r2SCAN run on Zr3C2 (space group P-3m1) finished: bulk resistivity times mean free path along the axis where the product is largest = 39.0 ×10⁻¹⁶ Ω m²
r2SCAN run on CoTaP (space group P2_1/m) finished: bulk resistivity times mean free path along the axis where the product is largest = 27.8 ×10⁻¹⁶ Ω m², transport spin polarization = 23 %
r2SCAN run on AuPd4Sb (space group C2/m) finished: bulk resistivity times mean free path along the axis where the product is largest = 18.7 ×10⁻¹⁶ Ω m²
r2SCAN run on Ga2ZnPt2Sc (space group P-3m1) finished: bulk resistivity times mean free path along the axis where the product is largest = 11.4 ×10⁻¹⁶ Ω m²